DFT results

r2SCAN+rVV10 gives a (011)-oriented NbBrCl4 surface (space group P-1) a surface energy γ of 0.14 J m-2.

r²SCAN gives the (100) surface of Ti2NbSi (space group P42/n) a surface energy γ of 2.38 J m-2.

r²SCAN gives a (150)-oriented Rh8Zn5B4 surface (space group Cmmm) a surface energy γ of 1.83 J m-2.

r²SCAN gives a (131)-oriented ZrSi2-type HfGe2 surface a surface energy γ of 1.20 J m-2.

r²SCAN predicts that a (001)-oriented ZrNbN2 surface (space group P4/mmm) has a surface energy γ of 1.49 J m-2.

r2SCAN+rVV10 predicts that the (11-1) surface of Au6InAl2 (space group C2/c) has a surface energy γ of 1.07 J m-2.

r²SCAN gives the (0001) surface of W5N6 (space group P63/mcm) a surface energy γ of 2.54 J m-2.

r²SCAN gives a (110)-oriented orthorhombic Ti3Sn surface a surface energy γ of 1.50 J m-2.

r²SCAN predicts that the (0001) surface of Pt2InSe3 (space group P-3m1) has a surface energy γ of 0.16 J m-2.

r2SCAN+rVV10 gives a (311)-oriented LiMgPdSb surface (space group F-43m) (remark: perhaps lowered by a distortion) a surface energy γ of 0.76 J m-2.

r²SCAN gives the (101) surface of MnIr2 (space group Cm) a surface energy γ of 2.38 J m-2.

r²SCAN gives a (101)-oriented Ag2CdSnTe2Se2 surface (space group P1) a surface energy γ of 0.28 J m-2.